DFT results

Formula; Space group; Case; Functional; Remark; Result
InCuTe2; I-42d; -1% (001) biaxial strain; DFT-r2SCAN; -; "E_strained − E_unstrained 1.252 meV/atom; average in-plane normal stress (+ tensile, − compressive) -0.627 GPa"
V5Se4; I4/m; +2.25% (001) biaxial strain, out-of-plane dimension fixed; DFT-PBEsol; -; "E_strained − E_unstrained 13.84 meV/atom; average in-plane normal stress (+ tensile, − compressive) 6.218 GPa"
Ni4PdIrGe4Si2; I4mm; +1.6% (100) biaxial strain; MACE-MPA-0 (machine-learned potential); -; "E_strained − E_unstrained 3.685 meV/atom; average in-plane normal stress (+ tensile, − compressive) 2.601 GPa"
Ga2Al2In2Te5Se; Cm; +3% axial strain in the [010] direction; MACE-MPA-0+D3(BJ) (machine-learned potential); -; "E_strained − E_unstrained 4.094 meV/atom; uniaxial stress (+ tensile, − compressive) 1.375 GPa"
rutile SnO2; -; -0.8% axial strain in the [110] direction; DFT-PBEsol; -; "E_strained − E_unstrained 0.885 meV/atom; uniaxial stress (+ tensile, − compressive) -2.729 GPa"
Ge3Si2C; P3m1; +1.5% shear strain between [11-20] and [0001]; SevenNet-0 (machine-learned potential); doubtful: it relaxed to a cell whose proportions differ from the given one's by over 8%; "E_strained − E_unstrained 0.353 meV/atom; shearing stress 0.432 GPa"
ZnCd4S4Se; P1; -1.5% uniaxial strain along [010], other dimensions held; PET-OMAD-S (machine-learned potential); -; "E_strained − E_unstrained 1.592 meV/atom; uniaxial stress (+ tensile, − compressive) -1.398 GPa"
In2KCsF6; R3; +0.8% (10-10) biaxial strain; CHGNet 0.3.0+D3(BJ) (machine-learned potential); -; "E_strained − E_unstrained 0.125 meV/atom; average in-plane normal stress (+ tensile, − compressive) 0.132 GPa"
Co3FeTi12; C2/m; -3% (001) biaxial strain; EAM (force field); -; "E_strained − E_unstrained 23.70 meV/atom; average in-plane normal stress (+ tensile, − compressive) -8.248 GPa"
Al4Ag5; P-1; -0.75% axial strain in the [001] direction; SevenNet-0 (machine-learned potential); -; "E_strained − E_unstrained 0.166 meV/atom; uniaxial stress (+ tensile, − compressive) -0.407 GPa"
Sn2NiPd3Sb6; R-3; +0.5% (10-10) biaxial strain; PET-MAD-S 1.6 (machine-learned potential); -; "E_strained − E_unstrained 0.398 meV/atom; average in-plane normal stress (+ tensile, − compressive) 0.551 GPa"
La4Ir3Zn; Pmm2; +3% uniaxial strain along [100]; PET-MAD-S 1.6 (machine-learned potential); -; "E_strained − E_unstrained 3.407 meV/atom; uniaxial stress (+ tensile, − compressive) 1.345 GPa"
Cu2Ni3Co3; Pmn21; [010]–[100] shear strain: +0.75%; EAM (force field); -; "E_strained − E_unstrained 0.109 meV/atom; shearing stress 0.414 GPa"
Pb5CoGd; P4/mmm; -1% (001) biaxial strain; SevenNet-l3i5 (machine-learned potential); -; "E_strained − E_unstrained 1.196 meV/atom; average in-plane normal stress (+ tensile, − compressive) -0.729 GPa"
CaSrNaKI6; R3; +2% uniaxial deformation along [11-20], cell otherwise fixed; SevenNet-l3i5 (machine-learned potential); -; "E_strained − E_unstrained 1.029 meV/atom; uniaxial stress (+ tensile, − compressive) 0.359 GPa"
Ni2PdPt2Fe5; P4/mmm; +2.4% (100) biaxial strain; MACE-MPA-0 (machine-learned potential); -; "E_strained − E_unstrained 17.40 meV/atom; average in-plane normal stress (+ tensile, − compressive) 8.639 GPa"
NiFeCaSi2; I-4m2; -2% (001) biaxial strain; MACE-MPA-0 (machine-learned potential); -; "E_strained − E_unstrained 6.714 meV/atom; average in-plane normal stress (+ tensile, − compressive) -3.528 GPa"
Ga2CuPt4La; C2/m; +0.75% (001) biaxial strain; SevenNet-l3i5 (machine-learned potential); -; "E_strained − E_unstrained 1.234 meV/atom; average in-plane normal stress (+ tensile, − compressive) 1.475 GPa"
Au4Pt4Zr; I4/mmm; [100]–[001] shear strain: +1.5%; EAM (force field); -; "E_strained − E_unstrained 0.390 meV/atom; shearing stress 0.497 GPa"
ordered HgS0.4Te0.6; I-4m2; [001]–[110] shear strain: +2.25%; Stillinger-Weber (force field); -; "E_strained − E_unstrained 0.992 meV/atom; shearing stress 0.474 GPa"
Zn2Hg3Mg2Te7; R3m; -0.75% (10-10) biaxial strain; SevenNet-0+D3(BJ) (machine-learned potential); -; "E_strained − E_unstrained 0.565 meV/atom; average in-plane normal stress (+ tensile, − compressive) -0.360 GPa"
PtIrGe2Si2; R-3m; +2.4% (0001) biaxial strain, out-of-plane dimension fixed; DFT-PBEsol; doubtful; E_strained − E_unstrained 19.12 meV/atom
Co5Ga6; Immm; +2% uniaxial strain along [100]; PET-OMat-S (machine-learned potential); -; "E_strained − E_unstrained 3.107 meV/atom; uniaxial stress (+ tensile, − compressive) 3.920 GPa"
beta-PbO2; -; +1% (110) biaxial strain; MACE-MPA-0 (machine-learned potential); -; "E_strained − E_unstrained 2.631 meV/atom; average in-plane normal stress (+ tensile, − compressive) 2.761 GPa"